Computed values

r2SCAN+rVV10 run on Cs2ZrAs2 in Ibam, orthorhombic (remark: elastically unstable) finished: elastic stiffness C44 = -0.6 GPa, elastic stiffness C55 = 8.6 GPa, elastic stiffness C66 = 3.0 GPa